{"compound": "Mo", "space_group": "Im-3m, No. 229", "system": "ordered alloy formed by replacing 1 out of every 16 Mo atoms with Pb, uncharged Mo15Pb ordered cell, symmetry Pm-3m, pulled along [100] under uniaxial stress", "method": "r2SCAN", "interatomic distance for the most elongated Mo–Mo neighbor pair under 12.5% tensile strain [Å]": 3.779, "interatomic distance for the most elongated Mo–Mo neighbor pair under 15% tensile strain [Å]": 3.891, "interatomic distance for the most elongated Mo–Mo neighbor pair under 17.5% tensile strain [Å]": 3.997}